First-principles data

## BAlAsSb (P3m1)
PET-MAD-S 1.6 (machine-learned potential) results
B0: 68 GPa

## HfZrNbN3 (P-3m1), P-3m1 order with 33% unlike pairs
PET-OMat-S (machine-learned potential) results
B0: 255 GPa